DFT results

With r²SCAN, we obtain for Pr₂₃Os₇Cd₄ (P6₃mc, no. 186) a mass density of 8.36 g/cm3, an energy above the convex hull of competing phases of 9 meV per atom and a DOS at EF of 0.87 per eV per atom. Calculations on rhombohedral Sb2Te3 (R-3m) with r²SCAN+rVV10 yield a mass density of 6.33 g/cm3, an energy above the convex hull of competing phases of -36 meV per atom and a cohesive energy (E_coh) of 2.75 eV per atom. Experiment gives Sb2Te3 (R-3m) a density of 6.52 g/cm³ (rhombohedral, 298 K) and a cohesive energy of 2.53 eV per atom (heats of formation). With r²SCAN+U, we obtain for Cu₂TiO₄ (I4₁/amd, no. 141) a mass density of 5.07 g/cm3 and an energy above the convex hull of competing phases of 67 meV per atom. With r²SCAN, we obtain for CsNi2Ge2 (I4/mmm) a mass density of 5.69 g/cm3, an energy above the convex hull of competing phases of 120 meV per atom, a cohesive energy (E_coh) of 3.71 eV per atom and a DOS at EF of 0.52 per eV per atom. With r²SCAN+U, we obtain for VO (Cmcm) a mass density of 5.56 g/cm3 and an energy above the convex hull of competing phases of 28 meV per atom. Measurements on VO (Fm-3m) find a density of 5.758 g/cm³. Calculations on LaIrB (P2₁/c, no. 14) with r²SCAN yield a mass density of 9.83 g/cm3, a cohesive energy (E_coh) of 6.55 eV per atom and a DOS at EF of 0.253 per eV per atom. Calculations on MgHfIr₂ (Fm-3m, no. 225) with r²SCAN yield a mass density of 15.25 g/cm3, an energy above the convex hull of competing phases of -87 meV per atom, a cohesive energy (E_coh) of 6.49 eV per atom and a DOS at EF of 0.05 per eV per atom. With r²SCAN, we obtain for wurtsalt ZnZrN2 (P3m1) a mass density of 6.24 g/cm3 and a cohesive energy (E_coh) of 5.31 eV per atom. With r²SCAN+U, we obtain for NbVO₄ (I4₁md, no. 109) a mass density of 5.19 g/cm3 and an energy above the convex hull of competing phases of 5 meV per atom. With r²SCAN, we obtain for IrPtSi (P4/nmm, no. 129) a mass density of 15.32 g/cm3, an energy above the convex hull of competing phases of -64 meV per atom, a cohesive energy (E_coh) of 6.56 eV per atom and a DOS at EF of 0.30 per eV per atom. Calculations on MgNb₄O₁₀ (P1, no. 1) with r²SCAN yield a mass density of 5.21 g/cm3, an energy above the convex hull of competing phases of 73 meV per atom and a cohesive energy (E_coh) of 6.54 eV per atom. Calculations on Sc₂InSe₄ (Cmcm, no. 63) with r²SCAN yield a mass density of 5.19 g/cm3, an energy above the convex hull of competing phases of 110 meV per atom, a cohesive energy (E_coh) of 4.43 eV per atom and a DOS at EF of 0.29 per eV per atom. Calculations on TlSbSe2 (C2/c) with r²SCAN+rVV10 yield a mass density of 6.74 g/cm3, an energy above the convex hull of competing phases of 20 meV per atom and a cohesive energy (E_coh) of 2.99 eV per atom. With r²SCAN+U, we obtain for Ta3V5O20 (P1) a mass density of 4.20 g/cm3 and an energy above the convex hull of competing phases of 17 meV per atom. Calculations on V₂O₃F (Cmcm, no. 63) with r²SCAN+U yield a mass density of 4.43 g/cm3 and an energy above the convex hull of competing phases of 3 meV per atom. When V2O3F (rutile, P42/mnm) is measured, the density is 4.57 g/cm³ (X-ray density, X-ray cell). Calculations on MoRe₂B (Cmcm, no. 63) with GGA-PBEsol yield a mass density of 16.04 g/cm3, an energy above the convex hull of competing phases of -1 meV per atom and a DOS at EF of 0.44 per eV per atom.